Computed values

According to r²SCAN, Sb segregated at the Σ5 (210)[001] symmetric tilt grain boundary in bcc Mo (most open Mo substitutional site, solute coverage 1/0.89 nm⁻²) (remark: this method missed its lab check) has an energy of the segregated solute minus that of the solute on a substitutional site in bulk Mo of -0.77 eV. At the r²SCAN level, Fe segregated to the coincidence interface between Mo(001) and TiN(001) (substituting on the most compressed Mo site, one solute atom per 0.79 nm², matched at 8:9 surface cells, rotated by 45°, TiN strained by -0.7% and -0.7%) (remark: not checked against measurements; an idealized interface, with no sites tried inside the TiN) shows an energy of the segregated solute minus that of the solute on a substitutional site in bulk Mo of -0.59 eV.